When tetragonal Os4GaSi3 (P4/mmm, no. 123) is calculated with PBEsol, the mean atomic volume is 12.9 Å³/atom.
When monoclinic TiSnF6 (C2, no. 5) is calculated with PBEsol, the mean atomic volume is 15.3 Å³/atom.